Calculated properties

Fe2Sc2Ge2C (space group #12)
functional: DFT (r2SCAN)
ρλ figure of merit along the worst transport axis: 43.3 ×10⁻¹⁶ Ω m²

RbK4Pu3O12 (space group Im-3m)
functional: DFT (r2SCAN)
E above hull: 29 meV atom⁻¹
cohesive energy per atom: 4.84 eV atom⁻¹
ρ_calc: 5.81 g/cc
formation energy with SOC: -2.514 eV atom⁻¹